We ran PBE on SnSi4C5 (#119) ([110], [001] shear strain component = +2.25%) and found that its strain energy is 3.458 meV atom⁻¹ and its τ is 4.273 GPa.
When Ga6As3PSb2 (#1) ((001) in-plane biaxial strain of +1.5%) is calculated with PET-OMat-S (machine-learned potential), the strain energy is 4.383 meV atom⁻¹ and the half-trace of the in-plane stress tensor (compression negative) is 1.821 GPa.
When Mo6AgS8 (R-3) (+0.75% uniaxial strain along [1-100]) is calculated with PBE, the strain energy is 0.209 meV atom⁻¹ and the σ_uniaxial (tensile > 0) is 0.504 GPa.
We ran PBEsol on K10N3I (P-6m2) (+2.4% uniaxial strain along [0001]) and found that its strain energy is 1.760 meV atom⁻¹ and its σ_uniaxial (tensile > 0) is 0.579 GPa.
We ran PET-OMAD-S (machine-learned potential) on Cd2TiSnO6 (R3) (-1% biaxial strain in the (0001) plane) and found that its strain energy is 2.231 meV atom⁻¹ and its half-trace of the in-plane stress tensor (compression negative) is -2.920 GPa.
We ran SevenNet-0 (machine-learned potential) on HfRhGe (P-62m) (-1% biaxial strain in the (0001) plane) and found that its strain energy is 1.403 meV atom⁻¹ and its half-trace of the in-plane stress tensor (compression negative) is -1.411 GPa.
When NbTaK2O6 (#99) ([100] axis strained uniaxially by +1.5%) is calculated with PET-MAD-S 1.6 (machine-learned potential), the strain energy is 2.641 meV atom⁻¹ and the σ_uniaxial (tensile > 0) is 4.331 GPa.
We ran PET-OMAD-S (machine-learned potential) on cubic Laves phase Zn2Mg ((001) in-plane biaxial strain of -2%) and found that its strain energy is 4.211 meV atom⁻¹ and its half-trace of the in-plane stress tensor (compression negative) is -2.175 GPa.
We ran GFN1-xTB (tight binding) on In3GaN4 (P-43m) (+3.6% biaxial strain in the (110) plane) and found that its strain energy is 17.83 meV atom⁻¹ and its half-trace of the in-plane stress tensor (compression negative) is 4.782 GPa.
We ran PBE on GeSi2N4 (#6) ((100) in-plane biaxial strain of +1.2%) (remark: doubtful) and found that its strain energy is 3.998 meV atom⁻¹.
When AlGaCu2O4 (#58) (-4.5% biaxial (001) strain at constant perpendicular cell length) is calculated with CHGNet 0.3.0 (machine-learned potential), the strain energy is 70.74 meV atom⁻¹ and the half-trace of the in-plane stress tensor (compression negative) is -25.46 GPa.
We ran MACE-MPA-0 (machine-learned potential) on a sheet of Mo2SSe3 (uniaxial Δa/a0 = -1.5%, with a the shortest lattice vector) and found that its strain energy is 2.699 meV atom⁻¹ and its uniaxial stress as force per unit width (positive for tension) is -1.882 N/m.
When Hf3TiC4 (Pmmm) (+2% biaxial strain in the (001) plane, other dimensions held) is calculated with PET-OMAD-S (machine-learned potential), the strain energy is 16.37 meV atom⁻¹ and the half-trace of the in-plane stress tensor (compression negative) is 10.62 GPa.
We ran PBE+D3(BJ) on anti-Ruddlesden-Popper Ba4Sb2O (I4/mmm) (+3% uniaxial strain along [110]) and found that its strain energy is 6.366 meV atom⁻¹ and its σ_uniaxial (tensile > 0) is 1.865 GPa.
When Ge3SSeTe (#156) ((11-20) in-plane biaxial strain of -1.5%) is calculated with PBE, the strain energy is 2.669 meV atom⁻¹ and the half-trace of the in-plane stress tensor (compression negative) is -1.234 GPa.
We ran PBEsol on ZnCd2MgO4 (#38) ((001) in-plane biaxial strain of -1.2%) and found that its strain energy is 1.016 meV atom⁻¹ and its half-trace of the in-plane stress tensor (compression negative) is -0.849 GPa.
When CuAu2Pd2Co (#6) (+2% biaxial (001) strain at constant perpendicular cell length) is calculated with PET-OMat-S (machine-learned potential), the strain energy is 11.36 meV atom⁻¹ and the half-trace of the in-plane stress tensor (compression negative) is 5.659 GPa.
When SnCdO3 (#12) ((001) in-plane biaxial strain of -1%) is calculated with r²SCAN, the strain energy is 1.572 meV atom⁻¹ and the half-trace of the in-plane stress tensor (compression negative) is -1.580 GPa.
When a sheet of GaS (uniaxial Δa/a0 = +0.8%, with a the shortest lattice vector) is calculated with PBEsol, the strain energy is 0.324 meV atom⁻¹.
When GeSi2 (#119) ((001) in-plane biaxial strain of -0.5%) is calculated with PBEsol, the strain energy is 0.532 meV atom⁻¹ and the half-trace of the in-plane stress tensor (compression negative) is -0.795 GPa.
When CdHg2ZnTe4 (Pmm2) (-1.2% uniaxial strain along [001]) is calculated with rev-vdW-DF2, the strain energy is 0.469 meV atom⁻¹ and the σ_uniaxial (tensile > 0) is -0.247 GPa.
When GaSc2N3 (#12) ([100] axis strained uniaxially by -1%) is calculated with PET-MAD-S 1.6 (machine-learned potential), the strain energy is 1.298 meV atom⁻¹ and the σ_uniaxial (tensile > 0) is -3.886 GPa.
We ran SevenNet-0 (machine-learned potential) on Mo2ZrHfN4 (#25) ((001) in-plane biaxial strain of -2%) and found that its strain energy is 10.78 meV atom⁻¹ and its half-trace of the in-plane stress tensor (compression negative) is -7.568 GPa.
When Al2Sc3N5 (#166) (-4.5% biaxial (0001) strain at constant perpendicular cell length) is calculated with PBE, the strain energy is 80.27 meV atom⁻¹ and the half-trace of the in-plane stress tensor (compression negative) is -30.28 GPa.